DFT results

formula  space group  theory  atomic volume [Å³/atom]
Ta2V3Mn  R-3m, #166  r2SCAN+rVV10  14.3
AgCN  R3m  HSE06+D3  17.8
AgHg2AlTe4  I-42m, #121  r2SCAN meta-GGA  33.0
HgCdS2  P3m1  HSE06 hybrid DFT  25.7